Simulation summary

In16O17 (space group Cm, no. 8), temperature: 900, phases: crystal / r²SCAN / AIMD crystal volume at 900 K: 18.38 Å³/atom